Calculated properties

Compound, Symmetry, Method, Net magnetic moment [μB/atom]
Al₇Be₂Ca₃, "R3̄m, #166", PBEsol, 0.0